## Rh growth on Rh(111) by thermal ALD with alternating pulses of Rh(acac)3 and N2O, doses: 10 Pa for 2 s then 100 Pa for 10 s, with 5 s purges, acac: acetylacetonate
a mean-field microkinetic model on optB88-vdW//rev-vdW-DF2 (worse than guessing on published processes) results
remark: this model missed its lab check; the model has no sink for the precursor's carbon, so any that stays limits growth; no sign that the precursor is stable
upper edge of the ALD window within the scanned range of 50 to 400 °C: 400 °C